Within transition-state theory on rev-vdW-DF2//r2SCAN+rVV10, the reaction Ru(tmm)(CO)3 → Ru(tmm)(CO)2* + CO (Ru(tmm)(CO)3 = tricarbonyl(trimethylenemethane)ruthenium) at a full inhibitor layer of aniline (bound by aniline + OH* → C6H6N* + H2O; 3.6 per nm²) on w-CoO(0001) with a bridging OH density of 5.7 × 10¹⁴ cm⁻² (Co native oxide model) (1.40 nm² supercell, gas pressure 10 Pa) (remark: not checked against measurements; from a constrained structure, not a true saddle; this method nearly closes the oxide's gap; with estimated vibrations) is found to have a log10 of the rate constant of the reaction from the adsorbed state in s⁻¹ (250 °C) of -10.4.
Within transition-state theory on rev-vdW-DF2//r2SCAN+rVV10, the reaction HfCl4 → HfCl3* + Cl* at a full inhibitor layer of phenylphosphonic acid (bound by PhPO3H2 → PC6H6O3* + ½ H2; 2.0 per nm²) on clean W(110) surface (1.48 nm² supercell, gas pressure 10 Pa) (remark: not checked against measurements; with estimated vibrations) is found to have a log10 of the rate constant of the reaction from the adsorbed state in s⁻¹ (250 °C) of 6.2.
Within transition-state theory on optB88-vdW//r2SCAN+rVV10, the reaction N-H* + Mo(PhEt)2 → N-Mo(PhEt)(PhEt·H)* (Mo(PhEt)2 = bis(ethylbenzene)molybdenum) on amorphous Si3N4 with 4.3 × 10¹⁴ F/cm² and 4.3 × 10¹⁴ NH/cm² (1.16 nm² supercell, gas pressure 10 Pa) (remark: r2SCAN+rVV10 missed its lab check on sticking probabilities; a lower path may exist; crowded by its periodic images; its edge-sharing tetrahedra may be unusually reactive; one patch of a glass that a learned potential made; the slab has a lower form; with estimated vibrations) is found to have a log10 of the rate constant of the reaction from the adsorbed state in s⁻¹ (250 °C) of -8.9.
The reaction [C4H9S]* + Ru(EtCp)2 → EtCp* + [C4H9S]Ru(EtCp) (Ru(EtCp)2 = bis(ethylcyclopentadienyl)ruthenium) at a full inhibitor layer of butanethiol (bound by BuSH + NH2* → C4H9S* + NH3; 3.4 per nm²) on Si(100)-(2×1), with one NH2 and one H on each dimer, and every NH2 on the same side of the row (1.18 nm² cell, gas at 10 Pa) was studied in transition-state theory on rev-vdW-DF2//r2SCAN+rVV10 (remark: not checked against measurements; from a constrained structure, not a true saddle; with estimated vibrations), where its log10 of the rate constant of the reaction from the adsorbed state in s⁻¹ (250 °C) equals -36.1.
Within transition-state theory on rev-vdW-DF2//r2SCAN+rVV10, the reaction Ru(tmm)(CO)3 → Ru(tmm)(CO)2* + CO* (Ru(tmm)(CO)3 = tricarbonyl(trimethylenemethane)ruthenium) at a full inhibitor layer of 1,2,4-triazole (bound by triazole → C2H2N3* + ½ H2; 5.4 per nm²), less one molecule per cell, on clean Cu(111) surface (1.48 nm² supercell, gas pressure 10 Pa) (remark: not checked against measurements; a spectator ligand has slipped on or left its metal; from a constrained structure, not a true saddle; the inhibitors move aside, over an unknown barrier; with estimated vibrations) is found to have a log10 of the rate constant of the reaction from the adsorbed state in s⁻¹ (250 °C) of -4.9.
The reaction O-H* + SiH2I2 → O-SiHI2* + H2 at a full inhibitor layer of (dimethylamino)trimethylsilane (bound by SiMe3(NMe2) + H* → SiC3H9* + C2H7N; 2.8 per nm²) on amorphous SiO2 with 4.1 OH/nm² (1.45 nm² supercell, gas pressure 10 Pa) was studied in transition-state theory on rev-vdW-DF2//r2SCAN+rVV10 (remark: not checked against measurements; one patch of a glass that a learned potential made; the slab has a lower form; with estimated vibrations), where its log10 of the rate constant of the reaction from the adsorbed state in s⁻¹ (400 °C) equals -4.8.
Within transition-state theory on rev-vdW-DF2//r2SCAN+rVV10, the reaction SiH3(NSi2H6) → SiH3* + NSi2H6* on clean (100)-oriented TiN surface (1.16 nm² supercell, gas pressure 10 Pa) (remark: this method missed its lab check on sticking probabilities; from a constrained structure, not a true saddle; with estimated vibrations) is found to have a log10 of the rate constant of the reaction from the adsorbed state in s⁻¹ (250 °C) of 12.2.
Within transition-state theory on HSE06-D3(BJ)//r2SCAN+rVV10, the reaction O-[C4H12NSi]* + MoO2(acac)2 → O-MoO(acac)2(O[C4H12NSi])* (MoO2(acac)2 = bis(acetylacetonato)dioxomolybdenum) at a full inhibitor layer of bis(dimethylamino)dimethylsilane (bound by SiMe2(NMe2)2 + H* → SiC4H12N* + C2H7N; 1.8 per nm²) on amorphous Al2O3 with 7.2 OH/nm² (1.11 nm² supercell, gas pressure 10 Pa) (remark: not checked against measurements; crowded by its periodic images; one patch of a glass that a learned potential made; the slab has a lower form; with estimated vibrations) is found to have a log10 of the rate constant of the reaction from the adsorbed state in s⁻¹ (250 °C) of -18.7.
Within transition-state theory on rev-vdW-DF2//r2SCAN+rVV10, the reaction Hf(NMe2)4 → HfC8H24N4(H)* (in which the surface's O-H bond parts, with what it took from the surface in brackets; Hf(NMe2)4 = tetrakis(dimethylamido)hafnium) at a full inhibitor layer of butyltrihydroxysilane (bound by Si(nBu)(OH)3 + OH* → SiC4H11O3* + H2O; 4.2 per nm²) on amorphous HfO2 with 6.7 OH/nm² (1.19 nm² supercell, gas pressure 10 Pa) (remark: not checked against measurements; from a constrained structure, not a true saddle; one patch of a glass that a learned potential made; the reference layer relaxed to a lower form; the top may be a constrained point on the way into the layer; with estimated vibrations) is found to have a log10 of the rate constant of the reaction from the adsorbed state in s⁻¹ (250 °C) of -3.8.
The reaction Ru(C6H6)(chd·H)* + H2 → RuH(C6H6)* + chd·H2 on amorphous WO3 with 4.1 OH per nm² (a model of tungsten's native oxide), carrying the product of O-H* + Ru(C6H6)(chd) → O-Ru(C6H6)(chd·H)* (1.46 nm² supercell, gas pressure 10 Pa) was studied in transition-state theory on optB88-vdW//r2SCAN+rVV10 (remark: not checked against measurements; a lower path may exist; one patch of a glass that a learned potential made; with estimated vibrations), where its log10 of the rate constant of the reaction from the adsorbed state in s⁻¹ (250 °C) equals 5.7.
Within transition-state theory on HSE06-D3(BJ)//r2SCAN+rVV10, the reaction Ru(chd)(CO)2* + H2 → RuH(CO)2(chd·H)* on hydroxylated monoclinic ZrO2(-111), with 4.5 bridging OH per nm², carrying the product of Ru(chd)(CO)3 → Ru(chd)(CO)2* + CO (1.33 nm² supercell, gas pressure 10 Pa) (remark: not checked against measurements; other bonds change too; the adsorbed and transition states count from slightly different forms of the surface; the reference surface relaxed to a lower form; the saddle may be that of another motion; with estimated vibrations) is found to have a log10 of the rate constant of the reaction from the adsorbed state in s⁻¹ (250 °C) of 4.1.
The reaction O-H* + Ru(EtCp)(dmpd) → O-Ru(dmpd)* + EtCpH (Ru(EtCp)(dmpd) = (2,4-dimethylpentadienyl)(ethylcyclopentadienyl)ruthenium) on Mo native oxide, modeled as a-MoO3 with 4.1 OH/nm² (1.46 nm² supercell, gas pressure 10 Pa) was studied in transition-state theory on HSE06-D3(BJ)//r2SCAN+rVV10 (remark: r2SCAN+rVV10 missed its lab check on sticking probabilities; a spin crossing wasn't calculated; an approximate top, which may be no true saddle; an electron probably moves on adsorption; its electronic state is in doubt; one patch of a glass that a learned potential made; the adsorbed molecule is an ion; the path was followed in a higher electronic state; with estimated vibrations), where its log10 of the rate constant of the reaction from the adsorbed state in s⁻¹ (250 °C) equals -6.1.
The reaction CoCp(CO)2 → Co(C5H5)(CO)* + CO* (CoCp(CO)2 = dicarbonyl(cyclopentadienyl)cobalt) at a full inhibitor layer of acetic acid (bound by AcOH → C2H3O2* + ½ H2; 7.6 per nm²) on bare Ru(0001) (1.57 nm² cell, gas at 10 Pa) was studied in transition-state theory on rev-vdW-DF2//r2SCAN+rVV10 (remark: not checked against measurements; from a constrained structure, not a true saddle; its electronic state is in doubt; the inhibitors move aside, over an unknown barrier; with estimated vibrations), where its log10 of the rate constant of the reaction from the adsorbed state in s⁻¹ (250 °C) equals -54.6.
The reaction Ge-H* + MoO2Cl2 → Ge-(MoO2Cl2·H)* on H-passivated Ge(100)-2×1 with each dimer atom bonded to one H (1.28 nm² supercell, gas pressure 10 Pa) was studied in transition-state theory on optB88-vdW//r2SCAN+rVV10 (remark: r2SCAN+rVV10 missed its lab check on sticking probabilities; with estimated vibrations), where its log10 of the rate constant of the reaction from the adsorbed state in s⁻¹ (250 °C) equals 5.4.
The reaction [C4H10O3P]* + Mo(PhEt)2 → [C4H10O3P]Mo(PhEt)* + PhEt (Mo(PhEt)2 = bis(ethylbenzene)molybdenum) at a full inhibitor layer of butylphosphonic acid (bound by BuPO3H2 → PC4H10O3* + ½ H2; 5.9 per nm²), less one molecule per cell, on clean Mo(110) surface (1.54 nm² supercell, gas pressure 10 Pa) was studied in transition-state theory on rev-vdW-DF2//r2SCAN+rVV10 (remark: not checked against measurements; from a constrained structure, not a true saddle; its electronic state is in doubt; the reference layer relaxed to a lower form; with estimated vibrations), where its log10 of the rate constant of the reaction from the adsorbed state in s⁻¹ (250 °C) equals -38.7.